| formula | space group | case | theory | remark | work function Φ [eV] |
|---|---|---|---|---|---|
| Y3Fe4Ga4(001) slab | I-43m | 3.6 Å thick | DFT-HSE06 | - | 4.64 |
| LaRhBN(001) slab | P4/nmm | 22.4 Å thick | DFT-PBEsol | - | 2.06 |
| MgLaPdSi2(100) slab | I-4m2 | 8.3 Å thick | DFT-PBEsol | - | 3.72 |
| YHfN2(11-20) slab | R-3m | 4.9 Å thick | MVS | - | 2.67 |
| MnGaSn | - | (001) film, about 12 Å thick | TASK | doubtful | 4.63 |
| LaRhSb2 | P4/nmm | (101) surface, 12.0 Å film | DFT-PBEsol | - | 4.13 |
| Hf2TiRh3 | P4/mmm | (110) surface, 8.7 Å film | DFT-HSE06 | - | 4.14 |
| LaSc2Ni(110) slab | P4/mmm | 4.6 Å thick | DFT-PBEsol | - | 3.16 |